First-principles data

compound; symmetry; system; theory; remark; result
MgO; Fm-3m; C on O's site, net spin 3 μB at charge +1 and 2 μB at charge 0; r2SCAN; such values missed their lab check; "ΔE_rel at q = +1, initial geometry q = 0 1.08 eV; Huang-Rhys parameter for charge state +1, from the relaxed geometry of charge state 0 17; effective phonon energy ħΩ in charge state +1, along the +1/0 configuration coordinate 56 meV; ΔE_rel at q = 0, initial geometry q = +1 1.15 eV; Huang-Rhys parameter for charge state 0, from the relaxed geometry of charge state +1 17; effective phonon energy ħΩ in charge state 0, along the +1/0 configuration coordinate 59 meV"
w-aluminum nitride; -; Al antisite on the N site (AlN), net spin 1 μB at charge -1 and 0 μB at charge -2; HISS; such values missed their lab check; "ΔE_rel at q = -1, initial geometry q = -2 0.72 eV; Huang-Rhys parameter for charge state -1, from the relaxed geometry of charge state -2 13; effective phonon energy ħΩ in charge state -1, along the -1/-2 configuration coordinate 45 meV; ΔE_rel at q = -2, initial geometry q = -1 0.71 eV; Huang-Rhys parameter for charge state -2, from the relaxed geometry of charge state -1 13; effective phonon energy ħΩ in charge state -2, along the -1/-2 configuration coordinate 45 meV"
α-Al2O3; R-3c; F on O's site, net spin 1 μB at charge 0 and 0 μB at charge -1; r2SCAN; "one charge is never the lowest (negative U); it has rearranged away from the named sites; from an extrapolated curve; such values missed their lab check"; ΔE_rel at q = -1, initial geometry q = 0 2.13 eV
zinc-blende boron phosphide; -; Cr on the B site (CrB); DD-RSH-CAM; "unreliable, as a larger cell changes the relaxation energy greatly; this method missed its lab check on levels"; relaxation energy for electron capture in charge state +1 0.28 eV